DFT results

formula & case & theory & remark & N$_{contacts}$/A for Ti(film)–Sr(electrode) [per nm²] & closest Ti(film)···Sr(electrode) contact [Å] & average Ti(film)–Sr(electrode) contact distance [Å] & N$_{contacts}$/A for Pb(film)–Sr(electrode) [per nm²] & closest Pb(film)···Sr(electrode) contact [Å] & average Pb(film)–Sr(electrode) contact distance [Å] \\
\hline
tetragonal (P4mm) PbTiO$_{3}$(001) sandwiched between SrO-terminated SrRuO$_{3}$(001) electrodes under short-circuit conditions & 17 cation planes thick, ending in TiO2, cubic perovskite SrRuO3 strained to fit the film, abrupt single-domain model, with Nb in place of all the outermost cations at its top interface, polarized away from the top interface, reached by spontaneous reversal from the opposite polarity, at the interface that the polarization points toward & r2SCAN+rVV10 & not checked against measurements; the film reconstructed here & 26.6 & 3.44 & 3.44 & 6.6 & 4.00 & 4.00 \\